DFT results

According to SevenNet-l3i5 (machine-learned potential), BiIn₃Sn in P2₁/m has a bulk modulus of 32 GPa.

According to DFT (PBEsol), GaAl2PSb2 in Imm2 has a bulk modulus of 61 GPa.

According to PET-OMat-S (machine-learned potential), As₄BGa₄Sb in R3m has a bulk modulus of 61 GPa.

At the EAM (force field) level, Co₄CuPt₂ in R-3m shows a bulk modulus of 170 GPa.